First-principles data

- fluorine incorporated in place of oxygen in an amorphous In-Zn-O network (In-to-Zn ratio of 1 to 3), O site, d(O–Zn) = 1.99, 2.02 Å and d(O–In) = 2.13, 2.30 Å in the pristine structure: DD-PBE0 (remark: a learned potential made the glass; not checked against measurements; one site in one model; includes a lasting rearrangement of the glass) Fermi level, counted upwards from the conduction band minimum, at which the ion takes two electrons and parts into a neutral O vacancy and a distant ion (charge +1) 0.62 eV